Calculated properties

Crystal	Space group	Method	dip position in the reflection spectrum [nm]	R at the reflectance dip [%]
ScRuIrGa	F-43m	r2SCAN meta-GGA	460	34
BaNbRhAs2	I-4m2	r2SCAN meta-GGA	700	34